When a Ga self-interstitial (Ga$_{\mathrm{i}}$) in monoclinic Ga$_{2}$O$_{3}$ (defect charge +3, Ga site with CN = 6, host d(Ga–O) = 1.94–2.08 Å) is calculated with r2SCAN, the mean Bader charge per atom for 2 Ga atoms lying 3.4 Å from the defect center is 1.91 e, the atoms-in-molecules (AIM) charge of one gallium atom 3.6 Å from the defect's center is 1.92 e, the atoms-in-molecules (AIM) charge of one gallium atom 3.7 Å from the defect's center is 1.89 e and the mean Bader charge per atom for 2 Ga atoms lying 3.8 Å from the defect center is 1.90 e.
We ran r2SCAN on P on N's site next to interstitial N in wurtzite GaN (space group P63mc) (charge +1, atom: Ga with 3 N at 1.87 to 2.26 Å, 1 P at 2.11 Å and 2 Ga at 2.59 to 2.62 Å, part of the defect) and found that its ground-state Bader charge of Ga is 1.30 e and its Ga Bader charge variation ΔQ with respect to the perfect lattice is -0.31 e.